| formula | symmetry | case | functional | result | experiment |
|---|---|---|---|---|---|
| AlTaO4 | P-4m2 | - | GGA-PBEsol | mass per unit volume 7.721 g/cc; ⟨dNN⟩ 1.907 Å; lattice constant a 3.382 Å; lattice parameter c 5.113 Å; Al-site bond length averaged over the 4 nearest neighbours 1.908 Å | AlTaO4 (alumotantite, Pbcn): density 7.47 g/cm³ |
| LiCo2S4 | Fd-3m, No. 227 | - | GGA-PBE | mass per unit volume 3.750 g/cc; ⟨dNN⟩ 2.279 Å; lattice constant a 9.642 Å; Co-site bond length averaged over the 6 nearest neighbours 2.266 Å | - |
| LiRuPb2 | Fm-3m, No. 225 | - | GGA-PBEsol | mass per unit volume 11.57 g/cc; ⟨dNN⟩ 2.898 Å; lattice constant a 6.693 Å; Pb-site bond length averaged over the 8 nearest neighbours 2.898 Å | - |
| TlAlPAs | P3m1, No. 156 | - | r²SCAN | mass per unit volume 5.575 g/cc; ⟨dNN⟩ 2.489 Å; lattice constant a 4.122 Å; lattice parameter c 20.48 Å; Tl-site bond length averaged over the 4 nearest neighbours 2.605 Å | - |
| CaB6 | Pm-3m, No. 221 | +1.6% biaxial strain in the (110) plane | GGA-PBE | mass per unit volume 2.393 g/cc; ⟨dNN⟩ 1.879 Å; d_min(B–first shell) 1.679 Å; longest B bond length in the first coordination shell 1.763 Å; out-of-plane strain normal to (110) -1.135 % | unstrained CaB6 (Pm-3m): density 2.43 g/cm³ (288 K) |
| Ti3Ag | Pm-3n, No. 223 | - | r²SCAN | mass per unit volume 6.218 g/cc; ⟨dNN⟩ 2.636 Å; lattice constant a 5.121 Å; Ag-site bond length averaged over the 12 nearest neighbours 2.863 Å | - |
| LaIr3GeSi | P63/mmc | - | GGA-PBEsol | mass per unit volume 13.29 g/cc; ⟨dNN⟩ 2.604 Å; lattice constant a 5.599 Å; lattice parameter c 7.515 Å | - |
| Ag2Mg2CO | R3m, No. 160 | - | GGA-PBEsol | mass per unit volume 5.449 g/cc; ⟨dNN⟩ 2.218 Å; lattice constant a 3.209 Å; lattice parameter c 29.96 Å; mean radius of the first coordination shell around the silver site 2.819 Å | - |